Simulation summary

Compound, Space group, Method, Density ρ [g/cm³], Formation energy ΔEcp relative to the most competing phases [meV atom⁻¹], Cohesive energy (E_coh) [eV/atom]
SrYScTe4, "P2/m, monoclinic", r2SCAN+rVV10, 5.08, 36, 4.60